DFT results

With DFT-PBEsol, we obtain for the (010) surface of Hf2PtGe2 [C2/m] (4.0 Å film) a work function Φ of 4.45 eV.
Calculations on the (10-11) facet of Ag1 Co2 [No. 164] (8.9 Å thick layer) with DFT-r2SCAN yield a work function Φ of 4.57 eV.
Calculations on the (1 0 0) facet of ThCr2Si2-type SrRh<sub>2</sub>As<sub>2</sub> (6.0 Å thick layer) with DFT-PBEsol yield a work function Φ of 4.10 eV.
With DFT-PBEsol, we obtain for the (0 1 0) facet of Ir1 O4 W1 [No. 65] (6.7 Å thick layer) a work function Φ of 5.56 eV.
With optB88-vdW, we obtain for the (1 0 1) facet of Co1 Sb2 Y1 [No. 129] (7.8 Å thick layer) a work function Φ of 4.28 eV.
Calculations on the (11-20) facet of Ag1 Al2 Pt1 Ti2 [No. 187] (6.6 Å thick layer) with DFT-PBEsol yield a work function Φ of 4.75 eV.
Calculations on the (0 0 1) facet of Al4 Cr1 Hf1 [No. 51] (13.1 Å thick layer) with DFT-PBEsol yield a work function Φ of 4.26 eV.
With BEEF-vdW, we obtain for the (11-20) facet of Ga1 Pd2 Sc1 [No. 194] (10.6 Å thick layer) a work function Φ of 4.36 eV.
With DFT (LDA), we obtain for the (0 1 0) facet of Ge4 Sc1 Zr1 [No. 38] (7.6 Å thick layer) a work function Φ of 4.26 eV.
Calculations on the (10-10) facet of Ag6 Ca1 La2 [No. 191] (7.1 Å thick layer) with DFT-r2SCAN yield a work function Φ of 3.48 eV.
With DFT-PBEsol, we obtain for the (1 1 0) facet of Au5 Pd4 [No. 139] (12.0 Å thick layer) a work function Φ of 5.38 eV.
With DFT-HSE06, we obtain for the (1 1 0) facet of Hf3 Se1 [No. 82] (15.3 Å thick layer) a work function Φ of 3.22 eV.
Calculations on a (100)-oriented film of Ba2 Bi2 In3 (ca. 12 Å thick, in the ordered crystal's own setting) with DFT (LDA) yield a work function Φ of 3.48 eV.
With DFT-PBEsol, we obtain for the (1 0 0) facet of Fe1 Ni5 Pd2 [No. 139] (9.1 Å thick layer) a work function Φ of 4.99 eV.
Calculations on the (11-20) facet of C4 Si2 Ti1 W1 [No. 156] (4.7 Å thick layer) with DFT-HSE06 yield a work function Φ of 4.32 eV.
Calculations on a (001)-oriented film of Mo1 Ta4 (approximately 8 Å thick, {100} in cubic notation, with zirconium replacing the outermost tantalum) with DFT-HSE06 yield a work function Φ of 3.76 eV.
Calculations on the (1 1 0) facet of Au3 Cu2 [No. 139] (6.0 Å thick layer) with DFT-PBEsol yield a work function Φ of 5.12 eV.
Calculations on a nanosheet of S2 Sn1 Te2 Zr1 [No. 6] (3-layer slab) with HSE06+D3(BJ) (remark: doubtful) yield a work function Φ of 5.64 eV.
With DFT-r2SCAN, we obtain for the (1 1 0) facet of Al1 Ca2 Sr1 [No. 99] (5.4 Å thick layer) a work function Φ of 2.72 eV.
With DFT-r2SCAN, we obtain for the (10-10) facet of ReB2-type tungsten diboride [No. 194] (7.6 Å thick layer) a work function Φ of 4.31 eV.
Calculations on a (110)-oriented film of Ag1 Cu1 La1 Y1 (approximately 8 Å thick, with Au on the outermost Ag sites) with DFT-r2SCAN yield a work function Φ of 3.01 eV.
With r²SCAN+SOC, we obtain for the (100) surface of BaAgSn [P4/nmm] (9.7 Å film) a work function Φ of 2.95 eV.
With DFT (LDA), we obtain for the (10-11) surface of Mg2In3 [R-3m] (11.5 Å film) a work function Φ of 3.95 eV.
With DFT-HSE06, we obtain for the (1 1 0) facet of Ag3 Au1 Y2 [No. 99] (7.8 Å thick layer) a work function Φ of 3.56 eV.